Formula & Space group & System & Method & Result \\
\hline
NiInCu2 & I-4m2 & - & PBEsol & density of electronic states g(E) within roughly 0.2 eV on either side of the Fermi level 0.456 states/eV per atom; average Fermi velocity 7.089 10⁵ m/s; shear modulus (VRH average) 41.27 GPa; VRH Young's modulus 113.4 GPa; elastic stiffness c11 181.4 GPa; elastic stiffness c12 123.8 GPa \\
CoMo & P4/mmm & biaxially strained by -2% in the (001) plane & PBEsol & density of electronic states g(E) within roughly 0.2 eV on either side of the Fermi level 0.615 states/eV per atom; average Fermi velocity 5.677 10⁵ m/s; elastic strain energy 16.20 meV atom⁻¹; average in-plane stress (tensile positive) -10.51 GPa \\